{"compound": "tetragonal PbTiO3(001) thin film (space group P4mm) with platinum (001) top and bottom electrodes shorted together", "system": "17 cation planes thick, ending in TiO2, fcc Pt strained to fit the film, abrupt single-domain model, with Zr in place of all the outermost cations at its top interface, polarized away from the top interface, at the interface that the polarization points toward", "method": "r²SCAN+rVV10", "remark": "not checked against measurements", "areal number density of film Ti to electrode Pt contacts [per nm²]": 26.6, "length of the shortest contact between titanium in the film and platinum in the electrode [Å]": 2.83, "average length of interfacial contacts between Ti atoms of the film and Pt atoms of the electrode [Å]": 2.83}